Calculated properties

Formula  System  Method  Remark  ΔE_seg for the lowest-energy segregation site, bulk TiSi2 substitutional reference (negative = attractive) [eV]
S replacing Si at the (131) twin boundary in C54-phase TiSi2  boundary solute density of one atom per 0.73 nm², a, b and c assigned from shortest to longest axis  DFT (PBEsol)  not checked against measurements  -0.24